DFT results

the reaction Ir(cod)(Cp)* + O* → Ir(cod)* + cyclo[CH(O)CHCHCHCH]* on Ir(211), cod: 1,5-cyclooctadiene
functional: RPBE//rev-vdW-DF2
remark: this method puts whole depositions too far uphill; an adsorbate's ring lies on the surface, and has nearly left its metal
ΔE of reaction with adsorbates at infinite separation: -1.07 eV

surface reaction CHCHCHCHCC(ads) + O(ads) → CCHCHCHCC(ads) + OH(ads) on Rh(100)
functional: RPBE//rev-vdW-DF2
remark: not checked against measurements
ΔE of reaction with adsorbates at infinite separation: -0.41 eV